Computed values

## ordered Hf₀.₇₅Ti₀.₂₅TaCr [P2/m]
r²SCAN+rVV10 results
remark: doubtful: it includes the strain energy of another functional's geometry
energy of mixing from TiTaCr and HfTaCr in the Imma structure: 5.884 meV/atom